HSE06 hybrid DFT predicts that interstitial H next to interstitial H in HfO2 [Pca21] (charge +1, spin 1/2, about C1 symmetry, nucleus: O with 4 Hf at 2.12 to 2.21 Å, 2.55 Å from the atom with the most spin) (remark: this charge is never the stable one; the electron may be partly the host's own) has a net p spin on the atom (in its PAW sphere) of 0.015 electrons.